DFT results

formula  symmetry  experiment  functional  remark  theoretical energy gap [eV]
orthorhombic Li$_4$ScPd$_3$  #71  -  DFT-r2SCAN  -  0.00
Ba2OTe  P4/nmm  optical gap = 3.0 eV (approximate value)  G0W0 with spin-orbit coupling  -  3.13
orthorhombic Ta$_3$O$_8$  #51  -  r2SCANh  -  0.00
monoclinic Cs$_3$BS$_3$  #14  -  DFT-HSE06  -  3.53
orthorhombic TaFeP  #62  -  DFT-r2SCAN  -  0.00
ErGeH  Cmcm  -  DFT-HSE06  4f levels left out  0.00
orthorhombic MgCd$_2$O$_3$  #36  -  DFT-HSE06  -  2.28
monoclinic ZrTe$_4$  #11  -  DFT-HSE06  -  0.62
cubic BaTiO$_3$  #221  band gap = 3.41 eV (thermal gap from high-temperature equilibrium conductivity (above 600 C), conductivity minimum vs PO2)  DFT-HSE06  -  3.22
white P  #2  band gap = 1.9 eV (fibrous red phosphorus)  r2SCAN+rVV10  -  3.19
monoclinic Li$_5$ScO$_4$  #10  -  DFT-HSE06  -  5.72
orthorhombic AlBN$_2$  #26  -  DFT-HSE06  -  5.45
monoclinic ScOF  -  -  an optimally tuned hybrid  -  7.47
Fe5C2  C2/c  -  DFT-r2SCAN  -  0.00
triclinic Mg$_2$B$_2$O$_5$  -  -  DFT-HSE06  -  7.14
rhombohedral GdInSe$_2$  #166  -  DFT-HSE06  -  1.29